Calculations on GeSnV₆ in Pm3̄ with rVV10 yield a density of states within about 0.2 eV of the Fermi level of 1.502 states/eV per atom.
Calculations on ZrTi2HfO8 in Cmmm with DFT (PBEsol) (remark: without LO-TO splitting) yield a top optical phonon of 792 cm⁻¹.